Computed values

ordered Hf0.5Ti0.5TaSi2 (Pmm2, No. 25) | GGA-PBEsol | volume: 15.9 Å³/atom
SnCuAg2 (P2_1/m, No. 11), biaxial ε∥ = +2%, (001) plane | GGA-PBEsol | density of states within about 0.2 eV of the Fermi level: 0.255 states/eV per atom | mean in-plane stress, positive in tension: 1.504 GPa
ordered ScGa0.5Al0.5O3 (R3, No. 146) | LDA (remark: doubtful: it includes the strain energy of another functional's geometry) | energy of formation: -3.32 eV/atom
orthorhombic GeS (Pnma, No. 62) | LDA | mean electron mass: 0.25 m_e